Calculated properties

intermetallic Ba3Rh2Al3 (Pnma); r2SCAN meta-GGA; nearest-neighbour bond length d(Rh–Al): 2.49 Å; nearest-neighbour bond length d(Ba–Rh): 3.07 Å; nearest-neighbour bond length d(Ba–Al): 3.09 Å
Rb3Tl3GeI8 (R-3m); r2SCAN+rVV10; average Bader charge of Rb: 0.82 e; average Bader charge of Tl: 0.60 e; average Bader charge of Ge: 0.80 e; average Bader charge of I: -0.63 e
Cd2Sn2Sb3As (C2); r2SCAN+rVV10; average Bader charge of Cd: 0.39 e; average Bader charge of Sn: 0.50 e; average Bader charge of Sb: -0.37 e; average Bader charge of As: -0.67 e
intermetallic Ti2RhAl3 (P63/mmc); r2SCAN meta-GGA; magnetisation μ_0M: 0.32 T; spin polarization at E_F: 24 %
LaCrO4Cl (C2/m); r2SCAN shifted to the HSE06 gap; direct-transition absorption onset at α = 1 × 10⁴ cm⁻¹: 3.42 eV; computed blueshift of the absorption onset from the bandgap: 0.55 eV; direct-transition absorption onset at α = 10 × 10⁴ cm⁻¹: 3.68 eV; linear absorption coefficient (direct transitions, 589 nm): 0.00 per μm; limiting efficiency of a 0.5-micrometre-thick solar cell based on the direct absorption spectrum: 1.8 %
KHgNiCl6 (potassium mercury nickel chloride) (C2); r2SCAN+U+rVV10; nearest-neighbour bond length d(Ni–Cl): 2.33 Å; nearest-neighbour bond length d(Hg–Cl): 2.52 Å; nearest-neighbour bond length d(K–Cl): 3.06 Å
Sr2GaRhO5 (strontium gallium rhodium oxide) (Cmc21); r2SCAN meta-GGA; bulk modulus B_0: 109 GPa
GdInPo2 (R-3m); r2SCAN+rVV10; splitting between the top valence band and the next same-spin band: 1.24 eV
Mn2WO5 (manganese tungsten oxide) (C2/c); r2SCAN+U; splitting between the top valence band and the next same-spin band: 0.14 eV
BaPdAu (P-6m2); r2SCAN meta-GGA; width of the energy range where the principal components of Re ε differ in sign: 0.06 eV; avg. Im ε_inter for λ from 800 to 2500 nm: 7.5
Eu3GaP3 (europium gallium phosphide) (Cmce); r2SCAN+rVV10; principal EFG component V_zz at the Ga site: -2.54 ×10²¹ V/m²; Ga-site field-gradient asymmetry parameter: 0.61; abs(C_Q) for Ga: 10.5 MHz; frequency of the uppermost Ga NQR line: 5.57 MHz
YPtSn2 (P4/nmm); r2SCAN meta-GGA; Fermi-level DOS including spin-orbit effects: 0.28 per eV per atom
K2NaTiF6 (potassium sodium titanium fluoride) (Immm); r2SCAN+U; heat of formation: -3.37 eV/atom
WMoPt3 (C2/m); r2SCAN meta-GGA; color coordinate L*: 83; CIELAB red-green coordinate a*: 1; CIELAB b* (+ yellow, − blue): 2; CIELAB chroma C*: 2
Sc8RhGa2 (C2/m); r2SCAN meta-GGA; elastic modulus c44: 48.2 GPa; elastic modulus c55: 25.3 GPa; elastic modulus c66: 48.5 GPa; elastic modulus c15: -3.6 GPa; elastic modulus c25: -0.4 GPa; elastic modulus c35: 9.3 GPa
intermetallic Ti3MoMn4 (P4/mmm); r2SCAN meta-GGA; net magnetization: 0.00 μ_B/atom